Simulation summary

With r2SCAN, we obtain for a (10-11) slab of PrHfSbO6 in P312 a surface energy of 1.1 J/m².

With r2SCAN, we obtain for a (10-10) slab of CaAg2Al3 in P6/mmm a surface energy of 1.0 J/m².

Calculations on a (010) slab of Mg2GaSbN4 in Pc with r²SCAN+rVV10 yield a surface energy of 1.6 J/m².

Calculations on the (010) surface of GaAl2P3 in Imm2 with r2SCAN yield a surface energy of 1.0 J/m².

Calculations on a (110) slab of K2LiGaF6 in Fm-3m with r2SCAN yield a surface energy of 0.5 J/m².

With r2SCAN, we obtain for a (001) slab of CaCdO2 in P4/mmm a surface energy of 0.8 J/m².

With r²SCAN+rVV10, we obtain for a (10-10) slab of wurtzite LiCl a surface energy of 0.3 J/m².

With r²SCAN+rVV10, we obtain for the (001) surface of RbAg3Te2 in C2/m a surface energy of 0.3 J/m².

Calculations on a (11-1) slab of Ag2GeS3 in Cc with r2SCAN yield a surface energy of 0.3 J/m².

With r²SCAN+rVV10, we obtain for a (150) slab of Sr3Bi2O in Cmcm a surface energy of 0.6 J/m².

With r2SCAN, we obtain for a (001) slab of TaCuAl in Amm2 a surface energy of 2.5 J/m².

With r²SCAN+rVV10, we obtain for a (100) slab of Ag5SbS4 in Cmc21 a surface energy of 0.5 J/m².

Calculations on a (10-2) slab of TlV3O8 in P21/m with r2SCAN yield a surface energy of 0.3 J/m².

With r2SCAN, we obtain for a (001) slab of Ag5Ga in C2/m a surface energy of 0.9 J/m².

Calculations on a (010) slab of TlBa2FeO5 in C2/c with r²SCAN+U yield a surface energy of 0.9 J/m².

With r2SCAN, we obtain for a (010) slab of YRh3Si2 in Imma a surface energy of 2.1 J/m².